formula & space group & case & functional & calculated band-gap energy [eV] & experiment \\
\hline
rhombohedral Tl$_3$WO$_3$F$_3$ & R3 & pressure: 4 GPa & HSE06 & 3.9 & - \\
tausonite (strontium titanate) & - & +2.4% biaxial strain in (111), no Poisson relaxation & evGW@r²SCAN & 4.1 & unstrained SrTiO3 (Pm-3m): band gap 3.2 eV (bulk) \\
cubic Be$_6$CdHgS$_8$ & F-43m & - & HSE06 & 3.6 & - \\
monoclinic C$_6$F$_4$I$_2$ & P2$_1$/c & (001) biaxial strain, ε = +1% & DD-r²SCANH & 5.6 & - \\
orthorhombic NbPdSi & Pnma & (010) biaxial strain, ε = -2.4% & HSE06 & 0.0 & - \\
Nb2TaIrO8 & Imm2 & - & sX-LDA & 0.0 & - \\
orthorhombic C$_5$H$_3$I$_2$N & Fmm2 & +1.5% [100] uniaxial strain & mTASK & 4.4 & - \\
Hf5Sb4 & I4/m & - & HSE12s & 0.0 & - \\